First-principles data

Within PBEsol, Ni₂CoAu₅ (I4/mmm, no. 139) (remark: doubtful) is found to have a total magnetic moment per atom of 0.32 μ_B/atom.

In the lab, unstrained Ga0.5In0.5As (alloy, F-43m) shows a band gap of 0.81 eV. Within HSE06, GaInAs₂ (R3̄m, no. 166) (-0.75% biaxial strain in the (11-20) plane) is found to have a calculated band gap Eg of 0.00 eV.

TiHf₃S₅Se₃ (P3m1, no. 156) was studied in TM (remark: doubtful: it includes the strain energy of another functional's geometry), where its enthalpy of formation equals -1.51 eV atom⁻¹.

InGa5N5As (P3m1) was studied in HSE06, where its DOS near EF (about ±0.4 eV) equals 0.072 states/eV per atom.

Within r2SCAN+D4, Bi₄S₃Te₃ (Cm, no. 8) (+3% biaxial strain in the (0001) plane) is found to have an average electron effective mass of 0.28 m_0.

Within PET-OMAD-S (machine-learned potential), Sn₂HgMgSb₄ (I4̄, no. 82) is found to have a bulk modulus of 43 GPa.

PdVTa₄ (Amm2, no. 38) (+2% uniaxial strain along [100]) was studied in MACE-MPA-0 (machine-learned potential), where its cell volume per atom equals 17.0 Å3/atom.

Within revTPSS, Pt₄CdCa₂Ge₃ (P4̄m2, no. 115) is found to have a cell volume per atom of 19.1 Å3/atom.